First-principles data

Compound, Space group, System, Method, Remark, Result
InGaNSb(1 0 0) surface, "Pmn21, no. 31", 11.5 Å thick film, r²SCAN+SOC, -, calculated smallest direct gap 0.506 eV
YPd4Au3, "Pmma, no. 51", "Cd at the Pd position (Cd_Pd) (site 1 of 2), on 1 of 16 sublattice sites", optPBE-vdW, -, electronic density of states near the Fermi level (within about 0.4 eV) 0.335 states/eV per atom
La10Ge3As3, "P-62m, no. 189", "Pb at the Ge position (Pb_Ge), on 1 of 6 sublattice sites", SOGGA, -, electronic density of states near the Fermi level (within about 0.4 eV) 1.014 states/eV per atom
Ca2Rh(1 0 1) surface, "I4/mcm, no. 140", 11.5 Å thick film, HSE06 hybrid DFT, doubtful: it includes the strain energy of another functional's geometry, surface energy per unit area 0.70 J/m²
Mg3YRhNi7, "R3m, no. 160", "Au at the Rh position (Au_Rh), on 1 of 4 sublattice sites", r2SCAN meta-GGA, -, unit-cell edge length a 4.838 Å; unit-cell edge length c 24.59 Å; ⟨d⟩ from the doped site to its 12 NNs 2.754 Å; volume change per atom 0.697 %
Mg5IrPd4(1 0 1) surface, "P4/mmm, no. 123", 9.3 Å thick film, BEEF-vdW, doubtful: it includes the strain energy of another functional's geometry, surface energy per unit area 1.61 J/m²
Sr4SnP(1 0 1) surface, "P4/mmm, no. 123", 13.1 Å thick film, HSE06 hybrid DFT, -, calculated band-gap energy 0.00 eV
nickel aluminum oxide (NiAl2O4), "I41/amd, no. 141", -, DFT-LDA, -, electronic density of states near the Fermi level (within about 0.4 eV) 0.439 states/eV per atom; spin polarization around the Fermi energy -99.94 %; max. atomic spin moment m_s 1.585 Bohr magnetons
ordered CuSn0.5Si0.5F6, "P-1, no. 2", -, B3PW91, "doubtful: the cells may differ in a second way, such as a distortion that only some of them made, so their differences needn't come from the stated change", calculated band-gap energy 3.79 eV
ordered PdIn0.5Ga0.5, "P4/mmm, no. 123", -, PET-MAD-S 1.6 (machine-learned potential), -, Voigt–Reuss–Hill shear modulus 30.64 GPa; Hill Young's modulus E_H 84.87 GPa; single-crystal elastic constant C11 141.8 GPa; single-crystal elastic constant C12 121.5 GPa; single-crystal elastic constant C13 106.2 GPa; single-crystal elastic constant C33 155.7 GPa
HfSSe, "P1, no. 1", "As at the Se position (As_Se) (site 1 of 5), on 1 of 10 sublattice sites", HISS, -, calculated maximum bandgap in the neighbourhood of the Fermi energy 0.825 eV; calculated highest occupied to lowest unoccupied eigenvalue gap 0.000 eV; max. atomic spin moment m_s 0.371 Bohr magnetons
Ga5Al7(1 0 0) surface, "C2/m, no. 12", 13.1 Å thick film, HSE06 hybrid DFT, doubtful: it includes the strain energy of another functional's geometry, surface energy per unit area 0.67 J/m²
LaScO3, P-6m2, "neutral Sc-on-La antisite, 45-atom cell, from the pure elements", BEEF-vdW, doubtful: it includes the strain energy of another functional's geometry, defect formation energy -0.46 eV
LaCu4In, "F-43m, no. 216", -, HSE06 hybrid DFT, -, calculated maximum bandgap in the neighbourhood of the Fermi energy 0.407 eV; calculated highest occupied to lowest unoccupied eigenvalue gap 0.407 eV
Ga3Al4P4As3, "R3m, no. 160", "neutral As-on-Ga antisite defect (As_Ga) (site 1 of 3), 42-atom supercell, referenced to the pure elements", r2SCAN meta-GGA, -, defect formation energy 2.65 eV
Ba3Au2Ge4, "C2/m, no. 12", -, PET-OMat-S (machine-learned potential), -, volume 28.8 Å3/atom